Within r2SCAN, intermetallic CrCoPt2 [No. 123] is found to have a density of electronic states g(E) within roughly 0.4 eV on either side of the Fermi level of 0.794 states/eV per atom, a degree of spin polarisation around EF of 21.66 % and a largest local spin magnetic moment μ_spin of 3.129 μB.
Within LDA, IrRbCsClBr5 [No. 44] is found to have a density of electronic states g(E) within roughly 0.4 eV on either side of the Fermi level of 0.871 states/eV per atom.